DFT results

According to ωB97M(2) with measured sublimation enthalpies, the reaction Mo(N(CH3)2)4(g) + 3 Zn(C2H5)2(g) → Mo(s) + 3 Zn(g) + HN(CH3)2(g) + 15/2 C2H4(g) + 3 HCN(g) + 7 H2(g) (remark: the same calculation in ωB97M-V missed its lab check) has a reaction enthalpy at 298 K of 10.18 eV.